Calculations on wurtzite-type AlN with magnesium substituted on 4.17% and tin on 4.17% of the cation sites (zero stress, one Al44Mg2Sn2N48 special quasirandom structure (SQS)) with DFT (LDA) yield an ε⊥(0) relative to c at fixed strain of 8.26 and a c-axis static dielectric constant, strain-clamped of 9.81.

With rev-vdW-DF2 + harmonic transition-state theory, we obtain for inward hopping of C at the Rh (111) facet (1.8 C/nm², most stable site at depth ≤ 2.15 Å → most stable site at 2.15–4.3 Å depth) a log₁₀(k/s⁻¹) at 200 °C of -15.1, a log₁₀(k/s⁻¹) at 300 °C of -10.2 and a log₁₀(k/s⁻¹) at 400 °C of -6.8.

With DFT (LDA), we obtain for TiO2:Ge (rutile, 1 Ge_Ti in 8 f.u.) (epitaxial (110) film fully strained on a SnO2 substrate, P1 phase, parent rutile axes a ≤ b) (remark: not checked against measurements; for one orientation of the dopants; undoped rutile TiO2 comes out much too soft; includes local shifts around the defects) a mean polar off-centring of titanium along the a axis of 0.031 Å, a polar displacement parallel to b averaged over titanium sites of 0.043 Å and an average polar shift of Ti in the c direction of 0.158 Å.

Calculations on the H2O adsorbate on Ru(10-11) with optB88-vdW//rev-vdW-DF2 (remark: the same calculation in rev-vdW-DF2 missed its lab check) yield an adsorption energy E_ads (negative = bound) of -0.66 eV.

With transition-state theory on optB88-vdW//r2SCAN+rVV10, we obtain for bis(2,4-dimethylpentadienyl)ruthenium adsorbed on a full inhibitor layer of acetylacetone (enol) (bound by Hacac + NH2* → C5H7O2* + NH3; 3.4 per nm²) on a-Si3N4 surface bearing 4.3 NH2 groups and 4.3 NH groups per nm² (1.16 nm² slab cell, gas phase at 10 Pa) (remark: not checked against measurements; one patch of a glass that a learned potential made; the slab has a lower form; with estimated vibrations) a log10(equilibrium coverage) of the molecularly adsorbed species at 250 °C, as a fraction of sites and with reactions neglected of -7.1.

With ωB97X-D3(BJ), we obtain for gaseous TeHI (name: hydridoiodotellurium) a harm. freq. (mode 1/3, ascending) of 236 cm-1, a harm. freq. (mode 2/3, ascending) of 640 cm-1 and a harm. freq. (mode 3/3, ascending) of 2202 cm-1.

Calculations on the aqueous cleavage of the Si-O bond of SiF3-OPO(OH)2 (a cluster model of phosphosilicate glass) by F⁻ (microsolvated by 3 extra waters, 1 mol/L etchant, associative route) with ωB97M-V/C-PCM//B3LYP-D4 (remark: this method missed its lab check) yield a relative Gibbs energy of the pre-reactive complex (25 °C, separated reactants as zero) of -38.6 kJ/mol, a Gibbs energy change from the separated reactants to the first intermediate (adduct) at 25 °C of -51.6 kJ/mol, a free energy of the hydrogen-transfer transition state TS2 with respect to the isolated reactants at 25 °C of -40.6 kJ/mol, a relative free energy at 25 °C of the adduct formed as the second intermediate, with the sum of the isolated reactants set to zero of -58.1 kJ/mol, a free energy of the third transition state (Si–F bond forming, hydrogen transfer) with respect to the isolated reactants at 25 °C of -53.1 kJ/mol and a Gibbs energy ΔG at 25 °C of the third intermediate (an adduct) referenced to infinitely separated reactants of -83.2 kJ/mol.

Calculations on ring-opening reaction of cyclo[C(CHC)CHCHCHCH]* to adsorbed CHCHCHCHCCHC over Ni(111) with rev-vdW-DF2 (remark: not checked against measurements) yield a ΔrE for separately adsorbed species of 0.61 eV.

With ωB97M-V//ωB97X-D3(BJ), we obtain for the gas-phase dissociative electron attachment e⁻ + BH2(OMe) → BH2 + OCH3⁻ (remark: not checked against measurements) a thermochemical threshold at 0 K of 4.55 eV.

Calculations on the Zn_Si–Zn_Si center in diamond cubic silicon in Fd-3m (charge -1, spin 1/2, about C2h symmetry, nucleus: Zn with 3 Si at 2.33 to 2.38 Å and 1 Zn at 2.87 Å, part of the defect, 2.38 Å from the atom with the most spin, mean of 2 alike) with r2SCAN on HSE06 geometries (remark: probably depends on the cell's size) yield a quadrupole coupling constant of ⁶⁷Zn of 59.5 MHz and a spin density integrated over the atom's Voronoi cell of 0.054 electrons.

Calculations on an F atom (bonded to Al of the surface; one of 2 alike) of reacted NF3 (split into NO (with O from the slab, with no bond to the surface) and 3 × F (on Al)) on Al2O3 (amorphous, 7.2 surface F per nm²) (adsorbed at a surface density of 0.90 × 10¹⁴ per cm²) with HSE06 ΔSCF on r2SCAN+rVV10 geometries (remark: not checked against measurements; one small patch, and a learned potential made the glass; the surface is metastable, as it has a lower form; other products may be lower; less sure, as electrons probably drifted into a level that the hole pulls down) yield a F 1s binding energy minus that of F bonded to N in gaseous NF3 of -3.05 eV.

Calculations on the model's 16 O atoms bonded to one Ge and one Si in the amorphous SiO2 in a stack of (001)Ge/SiO2 structure with PBEsol on HSE06 geometries (remark: atoms' shifts narrowly missed their lab check; one small model of the interface) yield an average initial-state O 1s core-level shift relative to the mean binding energy inside the amorphous SiO2 of 0.02 eV, a min. initial-state O 1s CLS (vs. a-SiO2 interior average) of -0.17 eV and a highest initial-state O 1s binding energy shift with respect to the average inside the a-SiO2 of 0.26 eV.